Calculated properties

* sapphire (alumina), complex of a Si substitutional on Al and a Ga substitutional on Al, charge -1, atom: O with 1 Si at 1.79 Å and 2 Al at 1.82 to 1.86 Å, 1.8 Å from the defect: r2SCAN ΔSCF (remark: such values missed their lab check) core-level O 1s binding-energy shift (relative to the perfect crystal) -0.68 eV, initial-state part of the O 1s shift (relative to the perfect crystal) -0.49 eV, final-state (screening) part of the O 1s shift (relative to the perfect crystal) -0.19 eV
* oxygen vacancy (V_O) close to the interface of SnO(001) with amorphous Al₂O₃, 4.9 Å into the amorphous Al2O3 from interface 2, at a site bonded to 3 Al: HSE06+D3(BJ) (remark: one site in one model; a lower structure may be missing; this method missed its lab check; includes rebonding) mass-weighted displacement ΔQ between the charge states (+2/0) 17.0 amu^½ Å
* clean Ni(111), ordered monolayer of the sulfonic acid C4H10O3S (R-SO3H → RSO3* + ½ H2, R = butyl), 4.81 molecules per nm², 1 per cell: rev-vdW-DF2 (remark: this kind of calculation missed its lab check; such changes were mostly too negative) change in work function on coating -0.66 eV
* Al(CH₃)₃ adsorbate on the Al₃Sc(111) slab with mixed Al–Sc termination and a pre-existing adlayer of 4.3 N(CH₃)₂ units per nm², 1.16 nm² cell: rev-vdW-DF2 (remark: this method missed its lab check on clean surfaces; the surface itself rearranges; it binds differently on the clean surface) change in adsorption energy from the clean surface (positive if weaker) 0.20 eV
* single Pb atom on suspended single-layer 1T-HfSe₂ with one V_Se in the top face, where it lands from below: r2SCAN+rVV10 (remark: the spin state depends on the k-mesh) Hirshfeld moment of Pb 0.01 μB, net spin moment 2 μB
* diamond (110) face with all other surface sites capped by H atoms, reaction BH3(g) → BH2* + H* (dissociative adsorption) at two bonded surface atoms (bare C and bare C), 1.07 nm² cell: r2SCAN+rVV10 (remark: this method missed its lab check on barriers) activation barrier (from the adsorbed state) 0.09 eV, transition-state energy (relative to the separated reactants) -1.40 eV, reverse barrier 1.70 eV
* gas-phase protolysis PtH2(CH3)Cp + H2 → PtH3Cp + CH4: PW6B95-D3(BJ) on a saddle from the learned potential OrbMol-v2 (remark: not checked against measurements; DFT didn't confirm this saddle) transition-state electronic energy relative to the separated reactants (singlet path) 324.7 kJ/mol
* the reaction Ir(EtCp)(CO)2* → Ir(cyclo[C(CHCH3)CHCHCHCH])(CO)2* + H* on Ir(111) precovered with 7.4 O per nm², 1.61 nm² cell: r2SCAN+rVV10//rev-vdW-DF2 (remark: the same calculation in rev-vdW-DF2 missed its lab check on clean surfaces' barriers) activation barrier from the adsorbed reactant 0.88 eV, energy of the transition state relative to the gas-phase reactant -1.74 eV, energy of the transition state less that on the clean surface, both relative to the gas 1.86 eV
* titanium silicon carbide (P6₃/mmc, hexagonal), Ag diffusion via vacancies, on Si's site, paired with a vacancy of Si: r2SCAN (remark: not checked against measurements; activation energies built on it missed their lab check) migration barrier (within the (001) plane) 0.64 eV, top of the highest hop in which the guest moves (above the lowest guest-vacancy pair) 0.47 eV
* bare Si₀.₅Ge₀.₅(100) in the p(2×2) buckled-dimer reconstruction, C atom (bonded to H and 2 C) of intact adsorbed acetylacetone (enol), coverage 0.82 per nm²: r2SCAN ΔSCF on r2SCAN+rVV10 geometries (remark: one random arrangement of the alloy) core-level C 1s binding energy (from the vacuum level of the adsorbate-free surface, calibrated to one measured line) 288.94 eV
* Sn/1T-SnS₂ monolayer (single adatom): r2SCAN+rVV10 (remark: this method missed its lab check on metal adatoms; may depend on the cell and k-mesh) adsorption energy from the free atom (negative if bound) -2.334 eV
* SiO₂(101) surface (α-cristobalite) bearing 4.9 OH/nm² as single silanols, reaction O-BEt2* + O3 → O-BEt(OOOEt)* (oxidant's insertion; following O-H* + BEt3 → O-BEt2* + C2H6; the grafted B is bonded to one O of the surface), 1.63 nm² cell: ωB97M-V//r2SCAN+rVV10 (remark: not checked against measurements) reaction energy (from the separated reactants to the product) -3.84 eV
* Sn-doped Sr₅Ti₄O₁₃ (Ruddlesden-Popper phase, 1 Ti replaced per 2 formula units), stress-free, space group C2, the ideal Ruddlesden-Popper cell's axes a ≤ b: LDA (remark: the same calculation in r2SCAN+rVV10 missed its lab check; functionals disagree on whether it's polar; its symmetry isn't settled) soft-mode frequency along a 89 cm-1, soft-mode frequency along b 87 cm-1, soft-mode frequency along c 151 cm-1, soft-mode share of the ionic permittivity along a 0.28, soft-mode share of the ionic permittivity along b 0.28, soft-mode share of the ionic permittivity along c 0.15
* Zn₄SeS₃ (P-43m, cubic), O in an interstitial position, an ordered alloy: HSE06 (remark: a lower state may be missing; a charge may not be stable; this method missed its lab check) highest stable charge 2 e
* diffusive transport of hydrogen along the Σ3[1-10](111) symmetric tilt GB in copper (fcc): PBEsol (remark: the same calculation in r2SCAN missed its lab check) migration barrier of the interstitial H (along [1-10]) 0.40 eV, migration barrier of the interstitial H (along [11-2]) 0.40 eV
* 4H-silicon carbide (P6₃mc, hexagonal), complex of a C vacancy and a vanadium substitutional on Si, 4H polytype, charge +1, spin 1, on the hexagonal site of C and the hexagonal site of Si, about C3v symmetry, nucleus: Si with 4 C at 1.88 to 1.89 Å, 3.28 Å from the atom with the most spin, mean of 3 alike: DD-PBE0 on HSE06 geometries net spin on the atom (in its Voronoi cell) 0.005 electrons